Simulation summary

With r²SCAN, we obtain for a tungsten substitutional on tantalum in TaVC$_{2}$ in P4/mmm, #123 (substituted fraction x = 1/8) a mean density of states in a window of roughly ±0.4 eV centred on E$_{F}$ of 0.499 states/eV per atom. Calculations on TaNb3AsP3 in Pmm2 with GGA-PBE yield an incompressibility of 185 GPa. With GGA-PBEsol, we obtain for a (100)-oriented surface of perovskite calcium manganite in Pnma, #62 (thickness t = 10.6 Å) (remark: not the ground state) a net magnetic moment μ of 0.6 Bohr magnetons per atom. With HSE06@PBE, we obtain for a (001)-oriented surface of rutile-type zirconia (thickness t = 4.8 Å) an EA of 1.5 eV. In the lab, ZrO2 (phase not stated) shows an electron affinity of 2.5 eV. With GGA-PBE, we obtain for a two-dimensional (2D) nanosheet of Sn$_{3}$S$_{5}$Se (remark: doubtful) a VBM depth below vacuum of 6.7 eV. Calculations on a neutral Bi interstitial in YPtBi in F-43m (24-atom cell, from the pure elements) with GGA-PBE (remark: doubtful: it includes the strain energy of another functional's geometry) yield a formation energy E$_{f}$ of 4.0 eV. With HSE, we obtain for ordered Sn$_{0.5}$Si$_{0.5}$O$_{2}$ in Cmmm, #65 a theoretical largest spacing between adjacent energy levels near the Fermi level of 4.020 eV and a theoretical electronic gap between occupied and empty levels of 4.020 eV. With WC, we obtain for an oxygen substitutional on nitrogen (site 3 of 3) in Zr$_{6}$CN$_{5}$ in Cmmm, #65 (O doping level: 20%) a mean density of states in a window of roughly ±0.4 eV centred on E$_{F}$ of 0.340 states/eV per atom.